formula	system	functional	remark	result
a-GaZnO (Ga:Zn = 1:5)	O atom (bonded to 2 Ga and 1 Zn; 3.82 Å from the defect) at an O vacancy (charge 0; the missing O was bonded to 4 Zn; nearest metals Zn at 1.5 Å, Zn at 1.6 Å, Zn at 2.3 Å, Zn at 2.4 Å and Zn at 3.6 Å)	r²SCAN	not checked against measurements; a learned potential made the glass; with the core hole its sign may differ	initial-state O 1s binding-energy shift (relative to its element's mean in the defect-free film) 0.13 eV; initial-state O 1s binding-energy shift (relative to the same atom without the defect) -0.09 eV
low-density a-InGaZnO4 model with ρ = 5.24 g·cm⁻³	O atom (bonded to 3 In and 1 Zn; 2.85 Å from the defect) at an O vacancy (charge 0; the missing O was bonded to 2 In and 2 Zn; nearest metals In at 1.5 Å, Zn at 2.3 Å, In at 2.3 Å, Zn at 3.3 Å and Ga at 3.4 Å)	r²SCAN	not checked against measurements; a learned potential made the glass; with the core hole its sign may differ	initial-state O 1s binding-energy shift (relative to its element's mean in the defect-free film) 0.33 eV; initial-state O 1s binding-energy shift (relative to the same atom without the defect) 0.33 eV
a-InGaO (In:Ga = 3:1)	O atom (bonded to 2 In and 1 Ga; to 3 In and 1 Ga without the defect; 2.60 Å from the defect) at interstitial H (charge +1; as a hydroxyl; nearest metals Ga at 2.3 Å, In at 2.6 Å, In at 2.8 Å, In at 3.0 Å and In at 3.0 Å)	r²SCAN	not checked against measurements; a learned potential made the glass; without the cell's charged background, about 0.2 eV higher per unit of positive charge; with the core hole its sign may differ	initial-state O 1s binding-energy shift (relative to its element's mean in the defect-free film) -0.56 eV; initial-state O 1s binding-energy shift (relative to the same atom without the defect) -0.64 eV
a-InGaO (In:Ga = 1:1)	O atom (neighbours Ga at 1.86 Å (which has 3 O), Ga at 1.94 Å (5 O), In at 2.07 Å (7 O); 3.32 Å from the defect) at an O vacancy (charge 0; the missing O was bonded to 1 In and 2 Ga; nearest metals Ga at 1.6 Å, In at 1.6 Å, Ga at 2.7 Å, Ga at 3.0 Å and In at 3.2 Å)	r²SCAN	not checked against measurements; a learned potential made the glass; with the core hole its sign may differ	initial-state O 1s binding-energy shift (relative to its element's mean in the defect-free film) -0.88 eV; initial-state O 1s binding-energy shift (relative to the same atom without the defect) -0.38 eV
a-GaZnO (Ga:Zn = 5:1)	O atom (bonded to 4 Ga; to 3 Ga without the defect; 3.41 Å from the defect) at an O vacancy holding one H (charge -1; as H on metal; the missing O was bonded to 3 Ga; nearest metals Ga at 1.5 Å, Ga at 1.7 Å, Ga at 1.9 Å, Ga at 3.3 Å and Ga at 3.5 Å)	r²SCAN	not checked against measurements; a learned potential made the glass; metals trap two of the electrons, and in HSE06 such forms are almost never as stable as charge +1; without the cell's charged background, about 0.2 eV higher per unit of positive charge; with the core hole its sign may differ	initial-state O 1s binding-energy shift (relative to its element's mean in the defect-free film) -0.37 eV; initial-state O 1s binding-energy shift (relative to the same atom without the defect) -0.07 eV
amorphous Ga2O3	O atom (bonded to 3 Ga; 2.70 Å from the defect) at an O vacancy holding one H (charge -1; as H on metal; the missing O was bonded to 3 Ga; nearest metals Ga at 1.1 Å, Ga at 1.6 Å, Ga at 2.5 Å, Ga at 3.1 Å and Ga at 3.4 Å)	r²SCAN	not checked against measurements; a learned potential made the glass; metals trap two of the electrons, and in HSE06 such forms are almost never as stable as charge +1; without the cell's charged background, about 0.2 eV higher per unit of positive charge; with the core hole its sign may differ	initial-state O 1s binding-energy shift (relative to its element's mean in the defect-free film) 0.16 eV; initial-state O 1s binding-energy shift (relative to the same atom without the defect) 0.04 eV
a-In–Ga–Zn–O with cation ratio In:Ga:Zn = 1:3:2	O atom (bonded to 2 In and 2 Ga; 3.56 Å from the defect) at interstitial H (charge +1; as a hydroxyl; nearest metals Ga at 2.5 Å, Zn at 2.7 Å, In at 2.8 Å, Ga at 3.4 Å and Ga at 3.4 Å)	r²SCAN	not checked against measurements; a learned potential made the glass; without the cell's charged background, about 0.2 eV higher per unit of positive charge; with the core hole its sign may differ	initial-state O 1s binding-energy shift (relative to its element's mean in the defect-free film) 0.08 eV; initial-state O 1s binding-energy shift (relative to the same atom without the defect) -0.39 eV
amorphous In2O3	O atom (bonded to 4 In; 3.23 Å from the defect) at interstitial H (charge -1; as H on metal; nearest metals In at 1.7 Å, In at 2.0 Å, In at 3.0 Å, In at 3.1 Å and In at 3.1 Å)	r²SCAN	not checked against measurements; a learned potential made the glass; usually not the lowest form at this charge; includes a lasting rearrangement of the glass; without the cell's charged background, about 0.2 eV higher per unit of positive charge; with the core hole its sign may differ	initial-state O 1s binding-energy shift (relative to its element's mean in the defect-free film) 0.31 eV; initial-state O 1s binding-energy shift (relative to the same atom without the defect) -0.16 eV
amorphous Ga-Zn oxide (Ga:Zn = 1:1)	O atom (bonded to 1 Ga and 2 Zn; 2.41 Å from the defect) at interstitial H (charge -1; as a hydroxyl; nearest metals Zn at 2.3 Å, Ga at 2.3 Å, Ga at 2.5 Å, Ga at 3.2 Å and Zn at 3.3 Å)	r²SCAN	not checked against measurements; a learned potential made the glass; it may ionize in a larger cell; metals trap two of the electrons, and in HSE06 such forms are almost never as stable as charge +1; includes a lasting rearrangement of the glass; without the cell's charged background, about 0.2 eV higher per unit of positive charge; with the core hole its sign may differ	initial-state O 1s binding-energy shift (relative to its element's mean in the defect-free film) -0.84 eV; initial-state O 1s binding-energy shift (relative to the same atom without the defect) 0.19 eV
a-In–Ga–Zn–O with cation ratio In:Ga:Zn = 2:2:1	O atom (bonded to 2 In, 1 Ga and 1 Zn; 2.52 Å from the defect) at interstitial H (charge -1; as H on metal; nearest metals In at 1.8 Å, In at 1.9 Å, Ga at 2.7 Å, Ga at 3.2 Å and In at 3.4 Å)	r²SCAN	not checked against measurements; a learned potential made the glass; usually not the lowest form at this charge; without the cell's charged background, about 0.2 eV higher per unit of positive charge; with the core hole its sign may differ	initial-state O 1s binding-energy shift (relative to its element's mean in the defect-free film) -0.21 eV; initial-state O 1s binding-energy shift (relative to the same atom without the defect) -0.23 eV
amorphous In-Ga-Zn oxide (In:Ga:Zn = 5:1:6)	O atom (bonded to 2 In, 1 Ga and 1 Zn; 3.51 Å from the defect) at interstitial H (charge -1; as H on metal; nearest metals Zn at 1.6 Å, In at 2.0 Å, Zn at 3.0 Å, Ga at 3.1 Å and Zn at 3.2 Å)	r²SCAN	not checked against measurements; a learned potential made the glass; usually not the lowest form at this charge; without the cell's charged background, about 0.2 eV higher per unit of positive charge; with the core hole its sign may differ	initial-state O 1s binding-energy shift (relative to its element's mean in the defect-free film) 0.05 eV; initial-state O 1s binding-energy shift (relative to the same atom without the defect) -0.01 eV
amorphous ZrO2 on amorphous Al2O3	model's only O atom bonded to two Al and two Zr in the amorphous Al2O3 in a stack	PBEsol on HSE06 geometries	atoms' shifts narrowly missed their lab check; one small model of the interface; includes this model's interface dipole	initial-state O 1s binding-energy shift (relative to the mean line inside the amorphous ZrO2) -0.02 eV
a-InGaO (In:Ga = 1:2)	O atom (bonded to 2 In and 1 Ga; 2.73 Å from the defect) at an O vacancy (charge 0; the missing O was bonded to 2 In and 1 Ga; nearest metals Ga at 1.6 Å, In at 1.9 Å, In at 2.4 Å, Ga at 3.0 Å and Ga at 3.4 Å)	r²SCAN	not checked against measurements; a learned potential made the glass; with the core hole its sign may differ	initial-state O 1s binding-energy shift (relative to its element's mean in the defect-free film) 0.00 eV; initial-state O 1s binding-energy shift (relative to the same atom without the defect) -0.12 eV
amorphous In-Ga-Zn oxide (In:Ga:Zn = 1:3:6)	O atom (bonded to 1 In, 1 Ga and 2 Zn; 3.74 Å from the defect) at an O vacancy holding one H (charge +1; as H on metal; the missing O was bonded to 1 In, 2 Ga and 1 Zn; nearest metals Ga at 1.8 Å, Zn at 1.9 Å, In at 2.6 Å, Ga at 2.9 Å and Ga at 3.3 Å)	r²SCAN	not checked against measurements; a learned potential made the glass; includes a lasting rearrangement of the glass; without the cell's charged background, about 0.2 eV higher per unit of positive charge; with the core hole its sign may differ	initial-state O 1s binding-energy shift (relative to its element's mean in the defect-free film) 0.48 eV; initial-state O 1s binding-energy shift (relative to the same atom without the defect) 0.02 eV
a-In–Ga–Zn–O with cation ratio In:Ga:Zn = 10:1:1	O atom (bonded to 3 In and 1 Ga; 3.79 Å from the defect) at an O vacancy holding one H (charge -1; as H on metal; the missing O was bonded to 4 In; nearest metals In at 1.7 Å, In at 1.9 Å, In at 2.2 Å, In at 3.1 Å and In at 3.7 Å)	r²SCAN	not checked against measurements; a learned potential made the glass; it may ionize in a larger cell; metals trap two of the electrons, and in HSE06 such forms are almost never as stable as charge +1; without the cell's charged background, about 0.2 eV higher per unit of positive charge; with the core hole its sign may differ	initial-state O 1s binding-energy shift (relative to its element's mean in the defect-free film) 0.02 eV; initial-state O 1s binding-energy shift (relative to the same atom without the defect) -0.15 eV
a-InZnO (In:Zn = 1:1)	O atom (bonded to 2 In and 2 Zn; 2.81 Å from the defect) at interstitial H (charge +1; as a hydroxyl; nearest metals In at 2.5 Å, In at 2.6 Å, In at 2.9 Å, In at 3.2 Å and Zn at 3.2 Å)	r²SCAN	not checked against measurements; a learned potential made the glass; includes a lasting rearrangement of the glass; without the cell's charged background, about 0.2 eV higher per unit of positive charge; with the core hole its sign may differ	initial-state O 1s binding-energy shift (relative to its element's mean in the defect-free film) 0.20 eV; initial-state O 1s binding-energy shift (relative to the same atom without the defect) -0.04 eV
a-In–Ga–Zn–O with cation ratio In:Ga:Zn = 1:1:2	O atom (bonded to 2 In and 2 Zn; 3.11 Å from the defect) at interstitial H (charge +1; as a hydroxyl; nearest metals Zn at 2.5 Å, Zn at 2.6 Å, In at 2.8 Å, Zn at 2.8 Å and Zn at 2.9 Å)	r²SCAN	not checked against measurements; a learned potential made the glass; without the cell's charged background, about 0.2 eV higher per unit of positive charge; with the core hole its sign may differ	initial-state O 1s binding-energy shift (relative to its element's mean in the defect-free film) 0.29 eV; initial-state O 1s binding-energy shift (relative to the same atom without the defect) 0.17 eV
a-In–Ga–Zn–O with cation ratio In:Ga:Zn = 1:4:1	O atom (bonded to 2 Ga and 1 Zn; 2.36 Å from the defect) at an O vacancy holding one H (charge -1; as H on metal; the missing O was bonded to 3 Ga; nearest metals Ga at 1.5 Å, Ga at 1.6 Å, Ga at 2.1 Å, Ga at 2.7 Å and Ga at 3.4 Å)	r²SCAN	not checked against measurements; a learned potential made the glass; metals trap two of the electrons, and in HSE06 such forms are almost never as stable as charge +1; without the cell's charged background, about 0.2 eV higher per unit of positive charge; with the core hole its sign may differ	initial-state O 1s binding-energy shift (relative to its element's mean in the defect-free film) -0.75 eV; initial-state O 1s binding-energy shift (relative to the same atom without the defect) -0.08 eV
amorphous Ga-Zn oxide (Ga:Zn = 2:1)	O atom (bonded to 2 Ga and 1 Zn; 3.92 Å from the defect) at interstitial H (charge +1; as a hydroxyl; nearest metals Zn at 2.2 Å, Zn at 2.4 Å, Zn at 2.5 Å, Ga at 2.7 Å and Zn at 2.9 Å)	r²SCAN	not checked against measurements; a learned potential made the glass; without the cell's charged background, about 0.2 eV higher per unit of positive charge; with the core hole its sign may differ	initial-state O 1s binding-energy shift (relative to its element's mean in the defect-free film) -0.21 eV; initial-state O 1s binding-energy shift (relative to the same atom without the defect) 0.34 eV
a-In–Ga–Zn–O with cation ratio In:Ga:Zn = 4:1:1	O atom (bonded to 1 Ga and 3 Zn; 2.95 Å from the defect) at an O vacancy (charge 0; the missing O was bonded to 1 In, 1 Ga and 2 Zn; nearest metals Ga at 1.6 Å, In at 1.7 Å, Zn at 2.4 Å, Zn at 2.5 Å and Zn at 3.5 Å)	r²SCAN	not checked against measurements; a learned potential made the glass; with the core hole its sign may differ	initial-state O 1s binding-energy shift (relative to its element's mean in the defect-free film) 0.16 eV; initial-state O 1s binding-energy shift (relative to the same atom without the defect) -0.12 eV
a-In–Ga–Zn–O with cation ratio In:Ga:Zn = 3:1:1	O atom (bonded to 2 In and 1 Zn; 3.57 Å from the defect) at an O vacancy (charge 0; the missing O was bonded to 2 In and 1 Zn; nearest metals In at 1.3 Å, In at 2.2 Å, Zn at 2.8 Å, Ga at 3.2 Å and In at 3.5 Å)	r²SCAN	not checked against measurements; a learned potential made the glass; includes a lasting rearrangement of the glass; with the core hole its sign may differ	initial-state O 1s binding-energy shift (relative to its element's mean in the defect-free film) -0.45 eV; initial-state O 1s binding-energy shift (relative to the same atom without the defect) -0.07 eV
amorphous In-Ga-Zn oxide (In:Ga:Zn = 2:1:1)	O atom (neighbours Zn at 1.89 Å (which has 3 O), Zn at 2.00 Å (4 O), In at 2.11 Å (5 O), In at 2.26 Å (6 O); 2.7 Å from the defect) at an O vacancy holding one H (charge +1; as H on metal; the missing O was bonded to 2 In and 2 Zn; nearest metals Zn at 2.0 Å, In at 2.2 Å, In at 2.2 Å, Zn at 2.5 Å and Zn at 3.5 Å)	r²SCAN	not checked against measurements; a learned potential made the glass; without the cell's charged background, about 0.2 eV higher per unit of positive charge; with the core hole its sign may differ	initial-state O 1s binding-energy shift (relative to its element's mean in the defect-free film) 0.88 eV; initial-state O 1s binding-energy shift (relative to the same atom without the defect) 0.60 eV
a-In–Ga–Zn–O with cation ratio In:Ga:Zn = 1:1:4	O atom (bonded to 1 Ga and 3 Zn; 3.06 Å from the defect) at interstitial H (charge +1; as a hydroxyl; nearest metals Ga at 2.5 Å, Zn at 2.5 Å, Zn at 2.6 Å, Zn at 2.7 Å and In at 2.8 Å)	r²SCAN	not checked against measurements; a learned potential made the glass; without the cell's charged background, about 0.2 eV higher per unit of positive charge; with the core hole its sign may differ	initial-state O 1s binding-energy shift (relative to its element's mean in the defect-free film) 0.04 eV; initial-state O 1s binding-energy shift (relative to the same atom without the defect) 0.27 eV
a-In–Ga–Zn–O with cation ratio In:Ga:Zn = 3:1:2	O atom (bonded to 3 In and 1 Zn; 3.20 Å from the defect) at an O vacancy (charge +2; the missing O was bonded to 1 In and 2 Zn; nearest metals Zn at 2.2 Å, In at 2.6 Å, Zn at 2.9 Å, Zn at 3.2 Å and In at 3.2 Å)	r²SCAN	not checked against measurements; a learned potential made the glass; without the cell's charged background, about 0.2 eV higher per unit of positive charge; with the core hole its sign may differ	initial-state O 1s binding-energy shift (relative to its element's mean in the defect-free film) 0.14 eV; initial-state O 1s binding-energy shift (relative to the same atom without the defect) 0.18 eV